compound & symmetry & system & theory & remark & result \\
\hline
ordered BaAgAs$_{0.5}$P$_{0.5}$ & P$\bar{6}$m2 & hole transport & r2SCAN+SOC & The undoped crystal's own electrons and holes change the coefficient by 10 μV/K or more up to 10¹⁸ per cm³ at 600 K and up to 10¹⁹ at 900 K, and the second set's often at heavier doping and lower temperature too. Those values hang on the gap, and on giving electrons and holes the same relaxation time. r2SCAN usually makes a gap too narrow. HSE06 gives these bands a gap of 0.74 eV & thermopower at 300 K for a doping level of 1e+18 cm⁻³ 355 μV/K; thermopower at 300 K for a doping level of 1e+19 cm⁻³ 189 μV/K; thermopower at 300 K for a doping level of 1e+20 cm⁻³ 65 μV/K \\
zinc-blende HgTe & - & free carriers (electrons) & r2SCAN+SOC & The undoped crystal's own electrons and holes change the coefficient by 10 μV/K or more up to 10¹⁸ per cm³ at 300 K, up to 10¹⁹ at 600 K and up to 10¹⁹ at 900 K, and the second set's often at heavier doping and lower temperature too. Those values hang on the gap, and on giving electrons and holes the same relaxation time. r2SCAN can close a real gap. HSE06 gives these bands no gap & thermopower at 300 K for a doping level of 1e+18 cm⁻³ -65 μV/K; thermopower at 300 K for a doping level of 1e+19 cm⁻³ -75 μV/K; thermopower at 300 K for a doping level of 1e+20 cm⁻³ -25 μV/K \\
BiSr$_3$As & Pmmn & hole transport & r2SCAN+SOC & The undoped crystal's own electrons and holes change the coefficient by 10 μV/K or more up to 10¹⁹ per cm³ at 900 K, and the second set's often at heavier doping and lower temperature too. Those values hang on the gap, and on giving electrons and holes the same relaxation time. r2SCAN usually makes a gap too narrow. HSE06 gives these bands a gap of 0.89 eV & thermopower at 300 K for a doping level of 1e+18 cm⁻³ 471 μV/K; thermopower at 300 K for a doping level of 1e+19 cm⁻³ 276 μV/K; thermopower at 300 K for a doping level of 1e+20 cm⁻³ 103 μV/K; thermopower at 300 K for a doping level of 1e+21 cm⁻³ 55 μV/K \\
GaIrLi$_2$ & F$\bar{4}$3m & hole transport & HSE06+SOC & - & thermopower at 300 K for a doping level of 1e+18 cm⁻³ -3 μV/K; thermopower at 300 K for a doping level of 1e+19 cm⁻³ -3 μV/K; thermopower at 300 K for a doping level of 1e+20 cm⁻³ -3 μV/K; thermopower at 300 K for a doping level of 1e+21 cm⁻³ -4 μV/K \\
ZrSnO4 & C2/c & electrons & HSE06+SOC & - & thermopower at 300 K for a doping level of 1e+18 cm⁻³ -427 μV/K; thermopower at 300 K for a doping level of 1e+19 cm⁻³ -238 μV/K; thermopower at 300 K for a doping level of 1e+20 cm⁻³ -108 μV/K; thermopower at 300 K for a doping level of 1e+21 cm⁻³ -48 μV/K \\
TaAlBa$_2$O$_6$ & Fm$\bar{3}$m & hole transport & r2SCAN+SOC & - & thermopower at 300 K for a doping level of 1e+18 cm⁻³ 742 μV/K; thermopower at 300 K for a doping level of 1e+19 cm⁻³ 544 μV/K; thermopower at 300 K for a doping level of 1e+20 cm⁻³ 348 μV/K; thermopower at 300 K for a doping level of 1e+21 cm⁻³ 163 μV/K \\
In$_3$AgSe$_5$ & P1 & hole transport & HSE06+SOC & - & thermopower at 300 K for a doping level of 1e+18 cm⁻³ 443 μV/K; thermopower at 300 K for a doping level of 1e+19 cm⁻³ 257 μV/K; thermopower at 300 K for a doping level of 1e+20 cm⁻³ 128 μV/K; thermopower at 300 K for a doping level of 1e+21 cm⁻³ 52 μV/K \\
GaCd$_2$CuS$_4$ & Cm & free carriers (electrons) & r2SCAN+SOC & The undoped crystal's own electrons and holes change the coefficient by 10 μV/K or more up to 10¹⁸ per cm³ at 600 K and up to 10¹⁹ at 900 K, and the second set's often at heavier doping and lower temperature too. Those values hang on the gap, and on giving electrons and holes the same relaxation time. r2SCAN usually makes a gap too narrow. HSE06 gives these bands a gap of 1.13 eV & thermopower at 300 K for a doping level of 1e+18 cm⁻³ -249 μV/K; thermopower at 300 K for a doping level of 1e+19 cm⁻³ -97 μV/K; thermopower at 300 K for a doping level of 1e+20 cm⁻³ -33 μV/K \\
TiGeTe$_6$ & C2/m & free carriers (electrons) & HSE06+SOC & - & thermopower at 300 K for a doping level of 1e+18 cm⁻³ -460 μV/K; thermopower at 300 K for a doping level of 1e+19 cm⁻³ -274 μV/K; thermopower at 300 K for a doping level of 1e+20 cm⁻³ -141 μV/K; thermopower at 300 K for a doping level of 1e+21 cm⁻³ -26 μV/K \\
Nb9O21(PO4) & I-4 & electrons & r2SCAN+SOC & - & thermopower at 300 K for a doping level of 1e+18 cm⁻³ -659 μV/K; thermopower at 300 K for a doping level of 1e+19 cm⁻³ -461 μV/K; thermopower at 300 K for a doping level of 1e+20 cm⁻³ -264 μV/K; thermopower at 300 K for a doping level of 1e+21 cm⁻³ -78 μV/K \\
MoSBr & F$\bar{4}$3m & hole transport & r2SCAN+SOC & The undoped crystal's own electrons and holes change the coefficient by 10 μV/K or more up to 10¹⁸ per cm³ at 600 K and up to 10²⁰ at 900 K, and the second set's often at heavier doping and lower temperature too. Those values, of which some even have their sign reversed, hang on the gap, and on giving electrons and holes the same relaxation time. r2SCAN usually makes a gap too narrow. HSE06 gives these bands a gap of 1.72 eV; The holes are so heavy that they may hop rather than move in bands, which the calculation assumes & thermopower at 300 K for a doping level of 1e+18 cm⁻³ 764 μV/K; thermopower at 300 K for a doping level of 1e+19 cm⁻³ 565 μV/K; thermopower at 300 K for a doping level of 1e+20 cm⁻³ 366 μV/K; thermopower at 300 K for a doping level of 1e+21 cm⁻³ 163 μV/K \\
ZnAl4O7 & C2/c & electrons & r2SCAN+SOC & - & thermopower at 300 K for a doping level of 1e+18 cm⁻³ -380 μV/K; thermopower at 300 K for a doping level of 1e+19 cm⁻³ -192 μV/K; thermopower at 300 K for a doping level of 1e+20 cm⁻³ -58 μV/K \\